First-principles data

Si$_2$N$_2$O (disilicon dinitride oxide) (space group #36), point defect Cr$_\text{Si}$, charge -1, spin 3/2, about C1 symmetry, nucleus: N with 2 Si at 1.67 to 1.68 Å and 1 Cr at 1.91 Å, 1.91 Å from the atom with the most spin by r2SCAN on HSE06 geometries → ¹⁴N NQCC -1.70 MHz, local spin population from Voronoi analysis 0.035 electrons
wurtzite GaN (space group P63mc), Be on Ga's site next to Mg on Ga's site, charge -1, spin 1/2, about C1 symmetry, nucleus: N with 1 Be at 1.83 Å, 2 Ga at 1.96 to 1.97 Å and 1 Mg at 2.21 Å, with the most spin by r2SCAN on HSE06 geometries → ¹⁴N NQCC 3.12 MHz, local spin population from Voronoi analysis 0.560 electrons